Computed values

Task: estimate the rev-vdW-DF2 result for a (111)-oriented Ba$_2$MgH$_6$ surface in Fm$\bar{3}$m (9.2 Å thick layer).
Answer: ionization potential 4.06 eV

Task: estimate the PBEsol+D3 result for a sheet of Sn2Ge2S3Se5 in Pm (2 layers) (remark: doubtful).
Answer: ionization potential 6.11 eV